First-principles data

formula	space group	system	theory	remark	result
monoclinic hafnium oxide	-	Fe atom occupying a Hf lattice site, net magnetization 6 μB (q = +2), 5 μB (q = +1)	HSE06	the same atoms are lower as another defect; the spin is unsure; the host also self-traps holes; from an extrapolated curve; such barriers missed their lab check, and real ones can be far lower	Eb (Marcus), hole capture, q = +1 0.14 eV
beta-gallium oxide	C2/m	Fe atom occupying a Ga lattice site, gallium site having 6 oxygen neighbours, mean distance 2.00 Å, excess of spin-up over spin-down worth 4 μB at charge +1 and 5 μB at charge 0	HSE06	the spin is unsure; from an extrapolated curve; such barriers missed their lab check, and real ones can be far lower	nonradiative electron capture barrier in the Marcus approximation, charge state +1 before capture 1.45 eV
beta-silicon nitride	P63/m	Ti interstitial, net magnetization 3 μB (q = +1), 2 μB (q = 0)	DD-r2SCAN	one charge is never the lowest (negative U); the carrier changes its orbital on the way; such barriers missed their lab check, and real ones can be far lower	nonradiative electron capture barrier in the Marcus approximation, charge state +1 before capture 0.03 eV
diamond-cubic Ge	Fd-3m	Pt on Ge's site, net spin 0 μB at charge 0 and 1 μB at charge -1	HSE06	the spin is unsure; other motions may carry the capture; the carrier changes its orbital on the way; such barriers missed their lab check, and real ones can be far lower	Eb (Marcus), hole capture, q = -1 0.24 eV
m-zirconia	-	Ge atom occupying a Zr lattice site, net magnetization 0 μB (q = 0), 1 μB (q = -1)	r²SCAN	one charge is never the lowest (negative U); the host also self-traps holes; from an extrapolated curve; such barriers missed their lab check, and real ones can be far lower	Eb (Marcus), hole capture, q = -1 0.44 eV
alpha-alumina	R-3c	C interstitial, net magnetization 1 μB (q = +3), 0 μB (q = +2)	DD-r2SCAN	the same atoms are lower as another defect; such barriers missed their lab check, and real ones can be far lower	nonradiative electron capture barrier in the Marcus approximation, charge state +3 before capture 1.29 eV; classical barrier to hole trapping by the defect in charge state +2, from configuration-coordinate curves 0.13 eV; Eb (Marcus), hole capture, q = +2 0.05 eV
wurtzite gallium nitride	P63mc	vacant Ga site, total magnetic moment 0 μB for q = +1 and 1 μB for q = 0, metastable configuration at q = 0	HSE06	the spin is unsure; may be a broken-symmetry spin state; other motions may carry the capture; such barriers missed their lab check, and real ones can be far lower	nonradiative electron capture barrier in the Marcus approximation, charge state +1 before capture 1.63 eV
4H-SiC	P63mc	vacancy of C next to a vacancy of C, on the quasi-cubic site of C and the quasi-cubic site of C, net spin 1 μB at charge +1 and 0 μB at charge 0	r²SCAN	such barriers missed their lab check, and real ones can be far lower	nonradiative electron capture barrier in the Marcus approximation, charge state +1 before capture 0.38 eV; classical barrier to hole trapping by the defect in charge state 0, from configuration-coordinate curves 0.71 eV; Eb (Marcus), hole capture, q = 0 0.38 eV
diamond cubic Si	Fd-3m	S on Si's site next to interstitial Ni, net spin 0 μB at charge 0 and 1 μB at charge -1, in a metastable form at charge 0	HSE06	it has rearranged away from the named sites; such barriers missed their lab check, and real ones can be far lower	nonradiative electron capture barrier in the Marcus approximation, charge state 0 before capture 0.19 eV; Eb (Marcus), hole capture, q = -1 0.88 eV
α-quartz silica	P3221	Fe interstitial, total magnetic moment 3 μB for q = +1 and 4 μB for q = 0, metastable configuration at q = 0	HSE06	the carrier changes its orbital on the way; from an extrapolated curve; such barriers missed their lab check, and real ones can be far lower	nonradiative electron capture barrier in the Marcus approximation, charge state +1 before capture 0.18 eV; Eb (Marcus), hole capture, q = 0 1.75 eV
wurtzite aluminum nitride	-	Ru atom occupying an Al lattice site, net magnetization 0 μB (q = +1), 1 μB (q = 0)	DD-r2SCAN	such barriers missed their lab check, and real ones can be far lower	nonradiative electron capture barrier in the Marcus approximation, charge state +1 before capture 2.17 eV; classical barrier to hole trapping by the defect in charge state 0, from configuration-coordinate curves 1.95 eV; Eb (Marcus), hole capture, q = 0 1.63 eV
A-lanthanum oxide	-	Zn atom occupying a La lattice site, net magnetization 0 μB (q = -1), 1 μB (q = -2)	r²SCAN	one charge is never the lowest (negative U); one vibration describes it poorly; the host also self-traps holes; from an extrapolated curve; such barriers missed their lab check, and real ones can be far lower	Eb (Marcus), hole capture, q = -2 1.66 eV
InGaZnO4 (IGZO)	P2/m	vanadium atom occupying a Ga lattice site, ordered cations, spin moment of 0 μB in the +2 charge state and 1 μB in the +1 charge state	HISS	such barriers missed their lab check, and real ones can be far lower	nonradiative electron capture barrier in the Marcus approximation, charge state +2 before capture 0.26 eV; classical barrier to hole trapping by the defect in charge state +1, from configuration-coordinate curves 0.02 eV; Eb (Marcus), hole capture, q = +1 0.01 eV
bixbyite indium oxide	-	vacant In site, indium site having 6 oxygen neighbours, mean distance 2.19 Å, excess of spin-up over spin-down worth 3 μB at charge +2 and 2 μB at charge +1	DD-r2SCAN	the same atoms are lower as another defect; the spin is unsure; the host also self-traps holes; such barriers missed their lab check, and real ones can be far lower	Eb (Marcus), hole capture, q = +1 0.00 eV